Compound & Case & Method & Remark & Ru 3d5/2 binding energy (referenced to the Fermi level, calibrated to one measured line) [eV] & ΔBE(Ru 3d5/2) vs. the substrate peak [eV] \\
\hline
(2×2)-O/Ru(0001) (0.25 ML, hcp hollow) & surface Ru atom (bonded to 9 Ru, and to Cl of the adsorbate; 1.2 Å below the adsorbate-free surface's top heavy atom; one of 4 alike) beside reacted WCl6 (split into Cl4W (on O and Ru) and 2 × Cl (on Ru)), coverage = 0.99/nm2 & PBEsol ΔSCF on r2SCAN+rVV10 geometries & its lab check passed, but had no case like this; other products may be lower & 279.63 & -0.36 \\